First-principles data

Formula & Symmetry & Case & Method & Remark & Result \\
\hline
aqueous Ge-H hydrolysis of the SiGe model cluster Ge(SiH$_{3}$)$_{2}$(OH)-H by H2O & - & direct reaction in pure water with 3 more waters included explicitly, no intermediate adduct & r2SCAN-D4/SMD//B3LYP-D4 & this method missed its lab check; ωB97M-V's barriers for Ge and SiGe are far above those from measured etch rates & effective activation Gibbs energy at 25 °C (maximum rise above the lowest preceding minimum, reactants included) 138.5 kJ mol⁻¹; log10 of the per-bond transition state theory rate in s⁻¹ at 25 °C in pure H2O -11.5 \\
a single Mo adatom on Mo(110) with Bi in a quarter of its top layer & - & - & r2SCAN+rVV10 & the adatom is metastable, as it's lower once it enters or rearranges the surface; the adatom is partly embedded, or the surface buckles under it; the added element's arrangement is assumed & minimum adatom–Mo distance in the ground-state adsorption geometry 2.44 angstrom; height above the topmost atom of the clean surface at the most stable adsorption site 0.84 angstrom; Bader partial charge at the energetically preferred site -0.06 e; abs(m$_{s}$) of the adatom from Hirshfeld partitioning, lowest-energy adsorption site 0.00 μB \\
amorphous HfO$_{2}$ with 6.7 OH per 100 Å² of surface & - & reaction C4H10O3P* + H* → BuPO3H2 at a full inhibitor layer of butylphosphonic acid (bound by BuPO3H2 + OH* → PC4H10O3* + H2O; 3.3 per nm²), slab cell with a surface area of 1.19 nm² & r2SCAN+rVV10 & an unconfirmed saddle; one patch of a glass that a learned potential made; other bonds change too & H–O separation at the saddle point for the bond that forms 1.08 angstrom; d$_{TS}$(O–H) of the bond cleaved in the reaction 1.49 angstrom; O-Hf interatomic distance at the TS geometry (shorter of two bonds broken in the reaction) 2.24 angstrom; longer of the two scissile O–Hf bond lengths in the TS geometry 2.46 angstrom; TS imaginary frequency (lower bound) 123 cm^-1 \\
one Cu adatom on H/Si(100)-(2×1) with H–Si–Si–H dimers & - & - & rev-vdW-DF2 & the same calculation in r2SCAN+rVV10 missed its lab check on barriers; the adatom is metastable, as it's lower once it enters or rearranges the surface; it may sink or react before it hops; it has partly or wholly broken a bond of the surface & adatom migration barrier for hopping in the second most favorable direction 0.633 eV \\
amorphous indium-zinc oxide (1:3 In:Zn) & - & O atom (bonded to 1 In and 3 Zn; 3.79 Å from the defect) at an O vacancy (charge +2; the missing O was bonded to 2 In and 2 Zn; nearest metals In at 1.6 Å, Zn at 2.8 Å, In at 2.8 Å, Zn at 3.2 Å and Zn at 3.2 Å) & HSE06 on r2SCAN geometries & such values missed their lab check; a learned potential made the glass; includes a lasting rearrangement of the glass & ¹⁷O quadrupole coupling C_Q (eQV_zz/h) -1.79 MHz \\
bare W(110) & - & HfI4 adsorbed on a full inhibitor layer of (dimethylamino)trimethylsilane (bound by SiMe3(NMe2) → SiC5H14N* + ½ H2; 2.0 per nm²), 1.48 nm² cell & rev-vdW-DF2//r2SCAN+rVV10 & not checked against measurements; it binds more strongly between the inhibitors & non-dissociative adsorption energy (negative if bound) -0.41 eV \\
amorphous indium gallium zinc oxide with an atomic ratio of In:Ga:Zn = 10:1:1 & - & O atom (bonded to 3 In and 1 Zn; 3.54 Å from the defect) at interstitial H (charge -1; as a hydroxyl; nearest metals In at 2.4 Å, In at 2.5 Å, In at 2.6 Å, In at 2.7 Å and In at 2.9 Å) & HSE06 on r2SCAN geometries & such values missed their lab check; a learned potential made the glass; the structure isn't a minimum in HSE06; it may ionize in a larger cell; metals trap two of the electrons, and in HSE06 such forms are almost never as stable as charge +1; includes a lasting rearrangement of the glass & ¹⁷O quadrupole coupling C_Q (eQV_zz/h) -2.69 MHz \\
fcc Ir(111) roughened by a half-monolayer strip of its own atoms between two straight steps & - & step-step distance approx. 14.1 Å, in-plane cell area 77 Å² & PBEsol + Boltzmann transport & the same calculation in r2SCAN missed its lab check & diffuse scattering fraction 1 - p (0 for specular scattering) 0.739; direction-averaged (ρ − ρ$_{bulk}$)·d per surface of a thick film 4.34 μΩ cm nm; surface-scattering resistivity × thickness per surface of a thick film, for transport along the steps in the [10-1] direction 3.66 μΩ cm nm; (ρ − ρ$_{bulk}$)·t per surface of a thick film (current along [1-21], ⊥ steps) 5.03 μΩ cm nm \\
Cl on O's site in amorphous In-Zn oxide (In:Zn = 5:1) & - & at an O site originally bonded to In at 2.04 Å, In at 2.07 Å, In at 2.11 Å & HISS & a learned potential made the glass; not checked against measurements; one site in one model & E$_{c}$ − ε(+1/-1) -1.52 eV \\
gaseous WCl5(OiPr) & - & name: pentachloro(isopropoxo)tungsten & ωB97M-V without VV10//ωB97X-D3(BJ) & - & dipole moment 5.04 D \\
SiO$_{2}$-covered Si(110) (model #2) & - & Si atom (bonded to 4 O at 1.59 to 1.91 Å; 3.4 Å from the defect's centre; 4.1 Å into the amorphous SiO2 from the interface) at a Si dangling bond (backed by three O) (charge +1; 3.2 Å into the amorphous SiO2 from the interface) in a stack & HSE06 & one small model of the interface & IAO atomic charge of silicon in the electronic ground state 1.83 e \\
gaseous TaI⁻ & - & quartet, anion of: tantalum monoiodide & ωB97X-D3(BJ) & - & Ta–I separation 2.757 angstrom \\
amorphous Si$_{40}$C$_{44}$H$_{60}$ (SiC:H, [H] = 42 at.%) & - & reaction Si-Si + H2 → Si-H + H-Si of one molecule with one Si-Si bond, single reaction site chosen for low E$_{TS}$, 2.4 Å bond, first shell of attacked Si: 3 C and 1 Si, of leaving Si: 3 C and 1 Si, θ at the leaving atom = 96°, 101° and 118° relative to the bond & PBE0-D3(BJ) on r2SCAN+rVV10 geometries & the glass is a bond-switching model; the highest of 2 saddles & calculated zone-center band gap of the transition-state supercell 4.24 eV \\
amorphous SiO$_{2}$ surface with 4.1 fluorine atoms per square nanometer & - & etch step (*O)2SiF2 + HF(g) + NH3(g) → (*O)SiF3 + *OH + NH3(g) (HF breaking the Si-O back bond, with NH3 as the proton's relay), attack on the 1.61 Å bond of the Si with pre-reaction bonds to F (1.56, 1.58 Å) and O (1.60, 1.61 Å), in a cell of 1.45 nm² & r2SCAN+rVV10 & one patch of a glass that a learned potential made; one site of one small amorphous model; the surface is metastable, as it has a lower form & outward dipole difference per cell, μ$_{final}$ − μ$_{initial}$, between the surfaces after and before the step, with any gaseous product desorbed 0.09 e Å \\
Al substituting for Hf paired with an O vacancy at the 180° domain wall on (100) in polar orthorhombic (Pca2₁) HfO$_{2}$ & - & with the tetragonal pattern reversed and the polar layers in register, charge +1, defect at (0, 0, 0) and (0.25, -0.25, 0.25) of the non-polar parent's cell, 3-fold O site, one defect per 51 Å² of wall & LDA on r2SCAN+rVV10 geometries & not checked against measurements; the defect changes its form as the wall passes; a layer can be half reversed, so the wall's places are only nominal; the wall slides freely from some places; the wall is held partway through a step, so it depends on the defects' spacing; uncorrected for its images' field, which can attract the wall & E$_{b}$ to the domain wall (positive if attractive) 0.954 eV \\
aniline adsorbed on TiN(111), with a full layer of O in the places of the next N & - & molecular adsorption, coverage 1.08 nm⁻² & r2SCAN+rVV10 & not checked against measurements; an idealized termination; a bond of the surface opens & binding energy to the surface (negative if bound) -0.92 eV \\
the reaction CH3CH(CH2)NC(CH3)O* + O* → CH3CH(CH)NC(CH3)O* + OH* on Co(0001) & - & - & harmonic transition-state theory on rev-vdW-DF2 & this method missed its lab check on barriers & log10 of the forward rate constant in site⁻¹ s⁻¹ at 200 °C and unit coverages 2.8; log10 of the forward rate constant in site⁻¹ s⁻¹ at 300 °C and unit coverages 4.7; log10 of the forward rate constant in site⁻¹ s⁻¹ at 400 °C and unit coverages 6.0; common logarithm of the rate constant of the back reaction in s⁻¹ per site, at 300 °C and unit coverages 5.4 \\
rutile TiO2 with 1 Ga for Ti and 1 interstitial H in 16 formula units & - & lowest arrangement found, stress-free, space group P1, the ideal rutile cell's axes a ≤ b, single domain at 0 K and fixed strain & LDA & the same calculation in r2SCAN+rVV10 missed its lab check; the rutile cell can't hold a distortion that may lower it; undoped rutile TiO2 comes out much too soft & ε$_{r}$ along c between E = −1 and +1 MV/cm 199; ΔP$_{c}$ at 1 MV/cm (E ∥ c, stiffer sense) 17.47 μC/cm²; stored energy density at 1 MV/cm along c (stiffer field polarity) 8.14 J/cm³; polarization change ΔP from 0 to 1 MV/cm along the softer of the ±c directions 17.54 μC/cm²; stored energy density at 1 MV/cm along c (softer field polarity) 8.20 J/cm³ \\
the aqueous cleavage of the In-P bond of In(OH)2(H2O)-PH2 (a cluster model of InP) by HBr & - & 3 further explicit waters, etchant at 1 mol/L, its parts already together, a path on which the metal first binds the new group & ωB97M-V/SMD//B3LYP-D4 & this method missed its lab check; the change with temperature is unreliable; a lower path may exist; the metal has fewer neighbors than in many solids, so may react far more easily than its film; the metal may hold too few waters; ωB97M-V's barriers on metals are below measured ones & effective activation Gibbs energy at 80 °C (maximum rise above the lowest preceding minimum, reactants included) 120.0 kJ mol⁻¹; log10 of the reaction rate per bond in 1/s from the Eyring equation at 80 °C with the preassociated etchant complex at 1 M -4.9 \\
14.3 O atoms/nm² at the interface between CsCl-type RhAl(110) and CsCl-type RhAl(110) & - & bottom-to-top order, close-packed directions parallel & PBEsol + Landauer transport & the same calculation in r2SCAN missed its lab check on sharp joins of pure metals; an idealized interface & resistance–area product (RA) 7.47 fΩ m²; mean probability of electron backscattering at the interface 75.9 %; Landauer–Büttiker conductance per unit area 0.1015 ×10¹⁵ S/m² \\
gaseous SiF⁻ & - & triplet, anion of: fluorosilylidyne radical & r2SCAN-D4//ωB97X-D3(BJ) & the singlet is spin-contaminated, so the true gap is probably about twice this & electronic energy difference (singlet minus triplet) 0.18 eV \\
amorphous indium gallium zinc oxide with an atomic ratio of In:Ga:Zn = 3:1:1 & - & O atom (of a hydroxyl; neighbours In at 2.14 Å (which has 6 O), In at 2.17 Å (6 O); H at 0.968 Å; 0.97 Å from the defect) at interstitial H (charge -1; as a hydroxyl; nearest metals In at 2.7 Å, In at 2.8 Å, In at 2.9 Å, Ga at 2.9 Å and Zn at 3.1 Å) & r2SCAN ΔSCF & a learned potential made the glass; it may ionize in a larger cell; metals trap two of the electrons, and in HSE06 such forms are almost never as stable as charge +1; includes a lasting rearrangement of the glass; without the cell's charged background, about 0.2 eV higher per unit of positive charge & XPS chemical shift ΔE$_{b}$ of the O 1s level relative to its mean in the defect-free film 1.25 eV \\
molybdenite (MoS$_{2}$) & P6$_{3}$/mmc & complex of a carbon-for-sulfur substitution and a sulfur monovacancy, 2H stacking, experimental cell dimensions, defect charge -2, trigonal C3v configuration & RPBE & - & interatomic distance d_C–Mo from the defect C, averaged over 3 adjacent Mo atoms 1.975 angstrom \\
C54 TiSi$_{2}$ & Fddd & complex of a platinum-for-titanium substitution and a titanium monovacancy, lowest-energy state along the hop path & RPBE & a rival form or path lies close; not checked against measurements & defect relaxation volume -5.5 Å³ \\